r²SCAN gives NiPdSi2 in P21 a lattice constant a of 4.472 Å, a lattice constant b of 4.880 Å, a lattice constant c of 4.666 Å, a density of 7.225 g/cm³, a mean distance to the nearest neighbour of 2.392 Å and a β of the conventional cell of 92.49 °.
PBE+D3(BJ) gives AsF5 in I4/m (at 1.5 GPa) a lattice constant a of 6.246 Å, a lattice constant c of 3.844 Å, a density of 3.763 g/cm³, a mean distance to the nearest neighbour of 1.758 Å, a shortest distance from F to its first shell of neighbours of 1.726 Å and a longest distance from F to its first shell of neighbours of 1.922 Å.